## NaAgAl₂O₄ [P3̄m1, no. 164], put: acceptor, on: anion, density: 19, kelvin: 700, level: hse06
the equilibrium of acceptors and holes (r2SCAN+rVV10, with HSE06's dopant levels and band edges) results
remark: for the dopant alone
log₁₀(p/cm⁻³) at 700 K: 16.4
electron chemical potential at 700 K measured from the top of the valence band: 0.76 eV